Calculated properties

Compound; Symmetry; Case; Method; Remark; Result
Pb6S5Se; C2/m; -; GGA-PBE; without LO-TO splitting; highest optical phonon frequency at Γ 214 cm⁻¹
ordered Mg0.5Zn0.5O; P3m1, No. 156; neutral V_Zn center (site 3 of 3), 48-atom supercell, elemental reference states; r²SCAN; -; energy of formation 5.41 eV